Compound	Symmetry	Theory	Formation energy from the elements [eV atom⁻¹]
Rh4Y3CeP4	C2, #5	DFT-PBEsol	-1.3
Zn4CaSr3O8	Pm, #6	MACE-MPA-0 (machine-learned potential)	-2.2